DFT results

| Compound | Space group | System | Method | Remark | Result |
|---|---|---|---|---|---|
| BaAl4 | I4/mmm | - | PBE | - | mean atomic volume 23.6 Å^3/atom |
| ordered Zr0.75Ti0.25O2 | Amm2 | - | PBE | doubtful | reciprocal of the direction-averaged inverse hole effective mass 1.775 mₑ |
| Zr4Co7Ge6 | Im-3m | +1% uniaxial strain along [001], other dimensions held | MACE-MPA-0 (machine-learned potential) | - | strain energy E_s 1.178 meV atom⁻¹; uniaxial stress (tension positive) 2.571 GPa |
| AlB2-type HfB2 | - | -0.8% uniaxial strain along [0001] | LDA (VWN) | - | average DOS within approximately ±0.2 eV of the Fermi level 0.102 states/eV per atom |